DFT results

| Formula | Case | Theory | Remark | Computed mean energy of the lowest majority-spin impurity band in the gap (above the valence band edge) [eV] | Computed bottom of the lowest majority-spin impurity band in the gap (above the valence band edge) [eV] | Computed top of the lowest majority-spin impurity band in the gap (above the valence band edge) [eV] | Filling of the lowest majority-spin impurity band in the gap [%] | Share on V of the lowest majority-spin impurity band in the gap [%] | Share on V's neighbors of the lowest majority-spin impurity band in the gap [%] |
|---|---|---|---|---|---|---|---|---|---|
| 4H polytype of SiC (P6₃mc) with vanadium substituted for 2.78% of its silicon atoms (1.3×10²¹ dopants per cm³) | ordered array of neutral impurities on quasi-cubic (k) sites, 4 nearest-neighbor C, pure host's r2SCAN lattice, local symmetry C_1h, spin-orbit coupling neglected | HSE06 on r²SCAN geometries | not checked against measurements; another form is close in energy, and other methods may prefer it | 0.36 | 0.30 | 0.50 | 100 | 70 | 8 |